Calculated properties

* AlH3(N(CH3)3) adsorbed on Ru(0001) precovered with 9.8 O per nm², 1.02 nm² cell: rev-vdW-DF2 (remark: it may split as it lands) minimum bond length from adsorbed-species aluminum to surface ruthenium 2.47 angstrom, minimum bond length from adsorbed-species hydrogen to surface ruthenium 1.72 angstrom, d(Al–N) in the adsorbate 1.97 angstrom, d(C–N) in the adsorbate 1.49 angstrom, longest aluminum-hydrogen bond length in the adsorbate 1.81 angstrom
* [Al(CH3CH(CH2)CH3)2Cl] adsorbed on the RuAl(110) slab with both Al and Ru in its terminating layer: rev-vdW-DF2 minimum bond length from adsorbed-species aluminum to surface ruthenium 2.49 angstrom, shortest adsorbate-surface Al-Al bond length 2.67 angstrom, minimum bond length from adsorbed-species carbon to surface ruthenium 2.35 angstrom, minimum bond length from adsorbed-species hydrogen to surface ruthenium 2.01 angstrom, minimum bond length from adsorbed-species chlorine to surface ruthenium 2.61 angstrom, longest aluminum-carbon bond length in the adsorbate 2.20 angstrom